Task: estimate the r2SCAN on HSE06 geometries result for the C_{i}-C_{i} complex in 4H-silicon carbide (4H polytype, charge +1, spin 1/2, about Cs symmetry, nucleus: C with 2 C at 1.32 to 1.43 Å and 2 Si at 1.81 to 2.06 Å, part of the defect, 1.32 Å from the atom with the most spin) (remark: in a test radical the isotropic part was over 25% off the all-electron value).
Answer: isotropic ¹³C hyperfine coupling a -13.8 MHz and axial ¹³C hyperfine coupling b (A∥ = a + 2b) 17.6 MHz